crystal; symmetry; case; functional; remark; result
gas-phase reaction Al(N(CH3)2)2(CH3O) → AlH(N(CH3)2)(CH3O) + CH3NCH2; -; -; optB88-vdW//PBE0-D3(BJ); not checked against measurements; molar enthalpy of reaction at 298 K 149.2 kJ/mol
chromium–iodine neutral-atom pair in isolation; -; lowest electronic state found, the interaction energy over the bare nuclei's repulsion; scalar-relativistic r2SCAN; not checked against measurements; "ratio of the interatomic potential to the unscreened nuclear Coulomb repulsion at 1.3 Å 0.00354; ratio of the interatomic potential to the unscreened nuclear Coulomb repulsion at 1.4 Å 0.00253; ratio of the interatomic potential to the unscreened nuclear Coulomb repulsion at 1.5 Å 0.00177; ratio of the interatomic potential to the unscreened nuclear Coulomb repulsion at 1.6 Å 0.00118; ratio of the interatomic potential to the unscreened nuclear Coulomb repulsion at 1.8 Å 0.000413; ratio of the interatomic potential to the unscreened nuclear Coulomb repulsion at 2 Å -2.03e-05"
the reaction MoH2* → MoH* + H* on Si-terminated Mo5Si3(110); -; -; optB88-vdW//rev-vdW-DF2; this method puts whole depositions too far uphill; reaction energy at infinite separation of the adsorbed species -0.05 eV
orthorhombic Si2N2O; Cmc21; vacancy–C defect pair (VO–CN), charge 0, spin 1/2, about C1 symmetry, nucleus: C with 3 Si at 1.81 to 1.84 Å, part of the defect and with the most spin; HSE06; -; "principal ¹³C hyperfine coupling constant of smallest magnitude -8.30 MHz; middle principal component of the carbon-13 HFC tensor (ordered by magnitude) -8.52 MHz; largest-magnitude principal value of the ¹³C hyperfine tensor 188 MHz; core polarisation term of the ¹³C isotropic HFCC -74.5 MHz"
Mo(110) with half a monolayer of O adsorbed at three-fold hollows in a (2×1) pattern; -; "C atom (bonded to 3 H and C; one of 2 alike) of intact adsorbed ZnEt2, coverage 0.89 per nm²"; r2SCAN+rVV10; at best metastable, as a reacted form is lower; "smallest bond length d(C–H) 1.09 Å; longest C–H bond length 1.10 Å; d_C-C 1.52 Å; height along the surface normal, measured from the adsorbate-free slab's topmost heavy atom 2.2 Å"
bare Ru(0001); -; "reaction [C2F3O2]* + Hf(NMe2)4 → NMe2* + [C2F3O2]Hf(NMe2)3* (Hf(NMe2)4 = tetrakis(dimethylamido)hafnium) at a full inhibitor layer of CF3COOH (bound by CF3COOH → C2O2F3* + ½ H2; 6.3 per nm²), 1.57 nm² cell, gas at 10 Pa"; transition-state theory on optB88-vdW//r2SCAN+rVV10; "not checked against measurements; from a constrained structure, not a true saddle; its electronic state is in doubt; the adsorbed precursor is ionized, so this holds only at about one per cell; with estimated vibrations"; log10(k/s⁻¹) from the adsorbed state at 250 °C -51.9
reaction Rh(acac)(cod)* + H* → Rh(cod)* + Hacac* on Rh(111) precovered with 10.2 H per nm²; -; 1.57 nm² cell, Hacac: acetylacetone (enol), acac: acetylacetonate, cod: 1,5-cyclooctadiene; RPBE//rev-vdW-DF2; "the barrier may be too low, as DFT didn't follow the whole path; DFT didn't follow the whole path"; energy barrier measured from the isolated adsorbed reactants 1.13 eV
gas-phase dissociative ionization e⁻ + InCl3(PMe3) → InCl2(PMe3)⁺ + Cl + 2 e⁻; -; -; PBE0-D3(BJ)//ωB97X-D3(BJ); not checked against measurements; thermochemical threshold E_th(0 K) 10.28 eV
non-crystalline SiO2 with 4.1 surface OH groups per square nanometer; -; "reaction O-H* + Hf(MeCp)2Me(OMe) → O-Hf(MeCp)2(OMe)* + CH4 (Hf(MeCp)2Me(OMe) = methoxo(methyl)bis(methylcyclopentadienyl)hafnium) at a full inhibitor layer of trimethoxy(propyl)silane (bound by Si(nPr)(OMe)3 + H* → SiC5H13O2* + CH4O; 2.8 per nm²), less one molecule per cell,, 1.45 nm² cell"; optB88-vdW//r2SCAN+rVV10; "not checked against measurements; an unconfirmed saddle; one patch of a glass that a learned potential made; the slab has a lower form"; "energy of the transition state with respect to the separated reactants -0.06 eV; transition-state energy relative to the adsorbed state 1.14 eV; change in transition-state energy due to the inhibitor (inhibited − uninhibited, most favorable site on each) 1.00 eV"
M-phase (P21/c) ZrO2 (110) film with 8 layers of metal ions and vacuum on both sides; -; with 2 H2O taken up on each face per 39 Å² cell; r2SCAN+rVV10; not checked against measurements; "average bond length of 3-fold coordinated surface O 2.11 Å; average Bader charge of 3-fold coordinated surface O -1.31 e; average metal–OH bond length of surface μ_1-OH 2.10 Å; mean Bader charge of surface μ_1-OH -0.71 e; average metal–OH bond length of surface μ_2-OH 2.20 Å; ⟨q_Bader⟩ of μ_2-OH at the surface -0.71 e"
amorphous Ga-Zn-O with Ga:Zn = 1:5; -; "Zn atom (bonded to 5 O; to 4 O without the defect; 2.55 Å from the defect) at interstitial H (charge -1; as a hydroxyl; nearest metals Zn at 2.2 Å, Ga at 2.3 Å, Zn at 2.5 Å, Zn at 2.6 Å and Zn at 2.7 Å)"; HSE06 on r2SCAN geometries; "such values missed their lab check; a learned potential made the glass; metals trap two of the electrons, and in HSE06 such forms are almost never as stable as charge +1; includes a lasting rearrangement of the glass"; ⁶⁷Zn quadrupolar coupling constant C_Q 23.2 MHz
amorphous In-Ga-O with In:Ga = 1:2; -; "Ga atom (bonded to 4 O; 3.92 Å from the defect) at interstitial H (charge -1; as a hydroxyl; nearest metals Ga at 2.5 Å, In at 2.6 Å, Ga at 2.6 Å, In at 2.8 Å and Ga at 2.9 Å)"; HSE06 on r2SCAN geometries; "such values missed their lab check; a learned potential made the glass; metals trap two of the electrons, and in HSE06 such forms are almost never as stable as charge +1; includes a lasting rearrangement of the glass"; gallium-71 quadrupolar coupling C_Q 8.2 MHz
adsorbed palladium cluster of 3 atoms on the clean Ti-terminated TiN(111) surface; -; lowest form found, unreacted with the surface; RPBE; "the same calculation in r2SCAN+rVV10 missed its lab check; the slab's magnetism may be an artefact"; E_b/n relative to isolated gas-phase atoms (positive = bound) 4.06 eV
InGaZnO4 (amorphous); -; "O atom (neighbours Ga at 1.85 Å (which has 4 O), Zn at 2.10 Å (4 O), Zn at 2.14 Å (5 O), In at 2.22 Å (4 O); 2.32 Å from the defect) at an O vacancy (charge 0; the missing O was bonded to 2 In, 1 Ga and 1 Zn; nearest metals In at 2.0 Å, In at 2.1 Å, Ga at 2.4 Å, Zn at 2.4 Å and In at 3.2 Å)"; r²SCAN; "not checked against measurements; a learned potential made the glass; with the core hole its sign may differ"; "initial-state oxygen 1s core-electron binding energy minus its mean value in the film without defects 0.40 eV; initial-state O 1s core-level binding energy shift relative to the same atom in the defect-free structure 0.58 eV"
gas-phase dissociation Ti(NMe2)2(OH)2⁺ → Ti(NMe2)(OH)2⁺ + NMe2; -; -; ωB97M-V//ωB97X-D3(BJ); not checked against measurements; 0 K dissociation energy 2.54 eV
elementary step ScI3* + AlH2* → AlH2I* + ScI2* on Al/Sc-terminated Al3Sc(111); -; -; harmonic transition-state theory on rev-vdW-DF2; this method missed its lab check on barriers; "log10(k_f/s⁻¹) at 200 °C, per site at unit coverages -1.8; log10(k_f/s⁻¹) at 300 °C, per site at unit coverages 0.7; log10(k_f/s⁻¹) at 400 °C, per site at unit coverages 2.4; log10 of the reverse reaction rate per site in s⁻¹ at unit coverages and 300 °C 10.0"